First-principles data

We ran r²SCAN+rVV10 with HSE06 band edges on the orthorhombic W2C(010)/orthorhombic Y3GaO6(110) contact (remark: this method failed a lab check: a barrier's change between two metals on one substrate) and found that its n-type barrier height is 1.37 eV and its p-type barrier height is 4.06 eV.
We ran r²SCAN+rVV10 with HSE06 band edges on the cubic Nb3Ge(110)/cubic TiNiSn(110) contact (remark: this method failed a lab check: a barrier's change between two metals on one substrate) and found that its n-type barrier height is 0.101 eV and its p-type barrier height is 0.494 eV.
When Cu(111) bonded to LaGaO3(010) (orthorhombic perovskite structure) is calculated with r²SCAN+rVV10 with HSE06 band edges, the n-type barrier height is 2.76 eV.
We ran r²SCAN+rVV10 with HSE06 band edges on the cubic Mo(110)/tetragonal BaHfN2(001) contact (remark: this method failed a lab check: a barrier's change between two metals on one substrate) and found that its n-type barrier height is 1.78 eV and its p-type barrier height is 0.361 eV.